Computed values

| crystal | symmetry | case | theory | remark | result |
|---|---|---|---|---|---|
| excess Ga atom in non-crystalline TaC | - | relaxed from the largest voids, mean over sites | PBEsol on r²SCAN geometries | the same calculation in r2SCAN missed its lab check; a learned potential made the glass; the glass settled further at some sites; a lower path may be missing; other atoms move most in some hops; single hops understate the barrier to diffusion | lowest barrier for a single hop 1.94 eV |
| NbN | P-6m2 | Pt migration by the vacancy mechanism, on N's site, paired with a vacancy of N | r²SCAN | this method missed its lab check | diffusion activation energy at constant vacancy concentration 3.01 eV |
| α-PbO₂ phase of TiO₂ with 1 B substituting for Ti and 1 F for O per 16-formula-unit cell | - | lowest arrangement found, stress-free, space group P1 | r²SCAN+rVV10 | not checked against measurements; the α-PbO2-type cell's phonons weren't tested | average length of the bonds to titanium 1.937 Å; ECoN(Ti) 5.5; average length of the bonds to boron 1.387 Å; ECoN(B) 3 |
| an extra Rh atom in amorphous MgSiO3 | - | mean over cells' lowest sites | PBEsol on r²SCAN geometries | not checked against measurements; a learned potential made the glass; this method may prefer other sites | E(3+/+) - E_VBM 0.98 eV; E(+/-) - E_VBM 2.27 eV |
| reaction TiCpCl3* → TiCpCl2* + Cl* on Al-terminated γ-TiAl(110) precovered with 3.7 CH3CH(CH2)CH3 per nm² | - | 1.37 nm² cell | optB88-vdW//rev-vdW-DF2 | the same calculation in rev-vdW-DF2 missed its lab check on clean surfaces' barriers; the barrier may be too high, as the path starts above the reactants' lowest state; the surface itself rearranges; the layer rearranges into a higher form than its reference, and a lower one may exist; may include a further rebuilding of the surface | transition-state level on the energy profile, with the gas-phase reactant as zero 0.02 eV |
| (0001)-oriented β-Si₃N₄ with 6.0 NH₂ and 6.0 NH surface species per nm² | - | band of the twist of CH2 bonded to two C (mixed with the rock of CH3 bonded to C; bend of CH bonded to two C and Ru; one mode per cell) at the reacting site after the step N-H* + Ru(EtCp)(dmpd) → N-Ru(EtCp)* + Hdmpd (dmpd = 2,4-dimethylpentadienyl), 1.5 nm² cell | r²SCAN+rVV10 | not checked against measurements; the product may have lower forms | IR intensity per cell with the field normal to the surface 0.9 km/mol |
| cubic SiC (3C, F-43m) with 3.12% of the carbon atoms replaced by beryllium (1.5×10²¹ cm⁻³) | - | periodic array of neutral dopants, at the undoped r2SCAN lattice, site symmetry -42m, no spin-orbit coupling | TASK on r²SCAN geometries | not checked against measurements; another form is close in energy, and other methods may prefer it; the valence band edge is ill-defined | calculated center energy of the second-lowest majority-spin in-gap band relative to Ev 0.64 eV; calculated second-lowest majority-spin gap impurity band minimum relative to the VBM 0.49 eV; calculated top of the second-lowest majority-spin impurity band in the band gap, measured from the valence-band maximum 0.83 eV; filling of the second-lowest majority-spin impurity band in the gap 100 %; share on Be of the second-lowest majority-spin impurity band in the gap 23 %; projection of the second-lowest majority-spin in-gap impurity band onto the atoms adjacent to Be 24 % |
| hydroxylated hexagonal La₂O₃(0001) (10.0 OH/nm²) | - | surface O atom (bonded to 2 La, and to Al of the adsorbate; accepting an H bond from O; 0.4 Å below the adsorbate-free surface's top heavy atom) beside the adsorbed product of the step O-H* + O-AlMe2* → (O)2AlMe* + CH4 (earlier: AlMe3 monomer binds at O-H and loses Me as CH4), coverage 0.83 per nm² | r²SCAN ΔSCF on r²SCAN+rVV10 geometries | its lab check passed, but had no case like this; one of several forms of this termination; the surface is metastable, as it has a lower form; the substrate's O line converged slowly; the product may have lower forms | initial-state part of BE(O 1s) − BE(substrate O 1s) -0.07 eV |
| wurtzite AlN | - | substitutional vanadium on the Al site, charge -1, spin 3/2, about C1 symmetry, nucleus: Al with 4 N at 1.86 to 1.91 Å, 3.03 Å from the atom with the most spin | PBEsol on HSE06 geometries | the isotropic part lacks core polarization | isotropic component of the aluminum-27 hyperfine interaction 6.04 MHz; b(²⁷Al) = (A∥ − A_iso)/2 0.59 MHz |
| Si₃Ge (space group P-4m2) in which Tl replaces 1.04% of the Si atoms (3.8×10²⁰ cm⁻³) | - | ordered alloy, periodic array of neutral dopants, site beside 2 Si and 2 Ge, at the undoped r2SCAN lattice, a competing form, moved to the site beside 4 Si, site symmetry -42m | r²SCAN | not checked against measurements | energy relative to the favoured configuration with site symmetry mm2 0.16 eV; average bond length around Tl 2.532 Å; displacement of the Tl atom from its ideal lattice site 0.00 Å |
| Q³ α-cristobalite SiO₂(101) surface (4.9 SiOH nm⁻²) | - | band of the O-H stretch of OH bonded to Hf (one mode per cell) at the reacting site before the step O-HfCl2(OH)* + H2O → O-HfCl(OH)2* + HCl (earlier: HfCl4 binds at O-H and loses Cl as HCl, then H2O replaces the grafted group's Cl with OH, releasing HCl), 1.6 nm² cell | PBEsol | not checked against measurements | IR intensity per cell with the field normal to the surface 24 km/mol |
| CoSi | P2₁3, cubic | one P atom captured by the Si monovacancy, P next to 7 Co and 6 Si, including the vacancy's formation, P taken from P2 gas, removed Si referred to the pure element | r²SCAN | not checked against measurements | solution energy without ZPE correction -0.44 eV; zero-point-corrected energy of solution ΔE_sol -0.41 eV |
| vitreous GeSe₂ | - | one Xe atom, at one cell's lowest site, centred 1.84 Å from the nearest atom of the undisturbed glass, closest contact Xe to Se 3.60 Å | PBE0-D3(BJ) on r²SCAN+rVV10 geometries | not checked against measurements; a learned potential made the glass; counted from a lower form of the glass | dissolution energy (referenced to the free gas, negative if favorable) -0.28 eV |
| vapor-phase ligand metathesis of IrCl(CO)₃ with SiH(CH₃)₃ giving IrH(CO)₃ and SiCl(CH₃)₃ | - | - | ωB97M-V//ωB97X-D3(BJ) | not checked against measurements | H(TS) − ΣH(isolated starting reactants) at 298 K for step 2 of 2 on the singlet path 25.5 kJ mol⁻¹ |
| amorphous Al₂O₃ with 7.2 OH groups/nm² | - | O atom (bonded to C and Si, and to Al of the surface) of intact adsorbed SiPh(OMe)3, coverage 0.45 per nm² | HSE06 ΔSCF on r²SCAN+rVV10 geometries | its lab check passed, but had no case like this; one small patch, and a learned potential made the glass; the surface is metastable, as it has a lower form | binding energy Eb of the oxygen 1s level with respect to the vacuum level of the surface without adsorbates (calibrated to one measured line) 538.73 eV; oxygen 1s core-electron binding energy shift (ΔCEBE) from the same level in the substrate 2.74 eV |
| amorphous In-Ga-Zn oxide (In:Ga:Zn = 1:1:2) | - | O atom (bonded to 1 In and 2 Zn; 2.53 Å from the defect) at an O vacancy (charge +2; the missing O was bonded to 2 In and 2 Zn; nearest metals Zn at 2.3 Å, In at 2.3 Å, In at 2.3 Å, Zn at 2.8 Å and Zn at 3.2 Å) | r²SCAN | such values missed their lab check; a learned potential made the glass | ¹⁷O quadrupolar coupling constant C_Q -3.92 MHz; asymmetry parameter η of the electric field gradient tensor 0.40 |